Computed values

the study of a defect (r2SCAN, against HSE06's band edges) predicts that the Ca(Y) defect in scheelite-type YVO4 has a defect formation energy for a midgap Fermi level, minimized over the allowed atomic chemical potentials of 0.44 eV.

r²SCAN gives the (110) face of Hf3Te (No. 82) an electron work function of 3.93 eV.

r2SCAN+rVV10 predicts that the (0001) face of MgIn2Te4 (No. 166) has an E_vac − E_VBM of 4.96 eV.

r²SCAN predicts that the V(Ag) (q = 0) defect in AgHg2GaSe4 (No. 121) has a vacancy-induced Δμ_tot of 0.00 μ_B.